Computed values

When FrRbAg2Te2 (P-3m1) is calculated with r2SCAN+rVV10, the CBM effective mass is 0.12 m₀.
We ran r2SCAN+rVV10 on GeSb2Se4 (R3m) and found that its CBM effective mass is 0.41 m₀.
When Ba3SbAs (P21/c, No. 14) is calculated with r2SCAN+rVV10, the CBM effective mass is 1.10 m₀.
We ran r2SCAN+rVV10 on Rb4AuOBr (I4mm, No. 107) and found that its CBM effective mass is 0.73 m₀.